MgLa2Pt3Zn4 in C222, Hg substituting for Zn (site 1 of 3), 1 in 12 / optPBE-vdW / density of states within about 0.4 eV of the Fermi energy: 0.525 states/eV per atom
rhombohedral perovskite CuLaO3, Nb substituting for Cu, site fraction 1/8 / DFT (r2SCAN) (remark: doubtful: a missing or small moment may come from starting with too little spin, or none) / density of states within about 0.4 eV of the Fermi energy: 0.253 states/eV per atom
HfN2TiZr in Cm, no. 8 / r²SCAN-L / density of states within about 0.4 eV of the Fermi energy: 0.439 states/eV per atom
SrAu2Al2 in P4/nmm, neutral Al-on-Au antisite (5-fold site), 40-atom cell / hybrid DFT (HSE06) / density of states within about 0.4 eV of the Fermi energy: 0.377 states/eV per atom
CaCu2O3 in Pmmn / DFT (PBEsol) / density of states within about 0.4 eV of the Fermi energy: 0.310 states/eV per atom
CrPd3 in Pm-3m, no. 221 / DFT (r2SCAN) / density of states within about 0.4 eV of the Fermi energy: 1.231 states/eV per atom / spin polarization P close to the Fermi level: 45.25 % / maximum spin magnetic moment on a single atom: 3.441 μB / μ_orb of the most magnetic element: 0.035 μB
PdSe6Ta2 in C2/m, no. 12, neutral Ta antisite on the Pd site, 45-atom supercell / HSE12s / density of states within about 0.4 eV of the Fermi energy: 0.168 states/eV per atom
InMgPt2 in P4/mmm, no. 123, Hg substituting for In, site fraction 1/8 / DFT (r2SCAN) / density of states within about 0.4 eV of the Fermi energy: 0.254 states/eV per atom
NbAu2 in I4/mmm, neutral Au vacancy, 27-atom cell / DFT (PBEsol) / density of states within about 0.4 eV of the Fermi energy: 0.717 states/eV per atom
S3SbSc4 in P63/mmc, no. 194 / DFT (LDA) / density of states within about 0.4 eV of the Fermi energy: 0.496 states/eV per atom
Ga3Sb3Y10 in P-62m, no. 189 / mBEEF / density of states within about 0.4 eV of the Fermi energy: 0.655 states/eV per atom
AsC2Hf4S in P-6m2, no. 187, Si substituting for As, site fraction 1/4 / hybrid DFT (HSE06) / density of states within about 0.4 eV of the Fermi energy: 0.274 states/eV per atom
ScGeTe3, I substituting for Te (next to 3 Ge and 3 Sc) in a sheet, 1 in 12 / N12 / density of states within about 0.4 eV of the Fermi energy: 0.434 states/eV per atom
Hf10Ga6C in P-31m / r²SCAN+SOC / density of states within about 0.4 eV of the Fermi energy: 0.613 states/eV per atom
Cd4Se5Sn in C2/m, no. 12, neutral missing Cd atom (site 1 of 2), 30-atom supercell / hybrid DFT (HSE06) / density of states within about 0.4 eV of the Fermi energy: 0.149 states/eV per atom
Nb2S8TaW in R3m, no. 160, neutral missing S atom (site 6 of 8), 36-atom supercell / HSE06+D3(BJ) / density of states within about 0.4 eV of the Fermi energy: 0.380 states/eV per atom
CaPd3Si2 in Imm2, no. 44, Ta substituting for Ca (site 2 of 2), site fraction 1/6 / HSE12s / density of states within about 0.4 eV of the Fermi energy: 0.342 states/eV per atom
IrPd3Pt4 in C2/m, no. 12 / DFT (PBEsol) / density of states within about 0.4 eV of the Fermi energy: 1.450 states/eV per atom
B2Ca3Pd9Sn in P-3m1, no. 164, Na substituting for Ca (12-fold site), site fraction 1/6 / mBEEF / density of states within about 0.4 eV of the Fermi energy: 0.319 states/eV per atom
Co2RhW in Amm2, no. 38, neutral W antisite on the Rh site, 32-atom supercell / DFT (PBEsol) / density of states within about 0.4 eV of the Fermi energy: 0.854 states/eV per atom / spin polarization P close to the Fermi level: -2.12 % / total spin moment per cell: 4.322 μB / maximum spin magnetic moment on a single atom: 0.422 μB
Mg2Si in Pnma, Ca substituting for Mg (13-fold site), 1 in 32 / r²SCAN+SOC / density of states within about 0.4 eV of the Fermi energy: 0.163 states/eV per atom
Al2Fe in Fd-3m, no. 227, neutral Al antisite on the Fe site, 24-atom supercell / DFT (r2SCAN) / density of states within about 0.4 eV of the Fermi energy: 0.600 states/eV per atom
Al4Ge2Y3 in P31m, no. 157, Ga substituting for Ge, site fraction 1/6 / hybrid DFT (HSE06) / density of states within about 0.4 eV of the Fermi energy: 0.335 states/eV per atom
TiZr2Ga2 in P4/mbm / WC / density of states within about 0.4 eV of the Fermi energy: 0.994 states/eV per atom / spin polarization P close to the Fermi level: 0.22 % / maximum spin magnetic moment on a single atom: 0.803 μB